First-principles data

Ni20Si3B6 (Fm-3m) by r2SCAN meta-GGA => volume 9.5 Å³ per atom